Simulation summary

hydroxylated α-quartz SiO2(0001) surface with a geminal silanol density of 9.7 OH/nm², etch step (*O)SiF3 + HF(g) → *OH + SiF4(g) (HF breaking the last Si-O back bond; once the site has reacted with 1 HF), lateral cell area of 1.44 nm² by transition-state theory on ωB97M-V//r2SCAN+rVV10 with a CCSD(T) cluster correction (remark: r2SCAN+rVV10 missed its lab check on barriers; a higher saddle may lie on the way) -> log10 of the rate of crossing the barrier in s⁻¹ (from the gas at 1 Torr, per free site, 25 °C) -18.5, log10 of the rate of crossing the barrier in s⁻¹ (from the gas at 1 Torr, per free site, 250 °C) -10.0, log10 of the rate of crossing the barrier in s⁻¹ (from the gas at 1 Torr, per free site, 600 °C) -5.3, log10 of the rate constant of crossing the barrier in s⁻¹ (from the adsorbed state, 25 °C) -15.0, log10 of the rate constant of crossing the barrier in s⁻¹ (from the adsorbed state, 250 °C) -3.6, log10 of the rate constant of crossing the barrier in s⁻¹ (from the adsorbed state, 600 °C) 2.5
chlorine-covered silicon (001) 2×1 surface, reaction H2(g) + Cl* → H* + HCl(g) (exchange with a surface group; the two bonds swap partners) at a surface Si atom, 2.36 nm² slab cell by transition-state theory on ωB97M-V//r2SCAN+rVV10 (remark: not checked against measurements) -> log10 of the rate of crossing the barrier in s⁻¹ (from the gas at 1 Torr, per free site, 400 °C) -11.3, log10 of the rate of crossing the barrier in s⁻¹ (from the gas at 1 Torr, per free site, 600 °C) -7.7, log10 of the rate of crossing the barrier in s⁻¹ (from the gas at 1 Torr, per free site, 800 °C) -5.5, log10 of the rate of crossing the barrier in s⁻¹ (from the gas at 1 Torr, per free site, 1000 °C) -3.9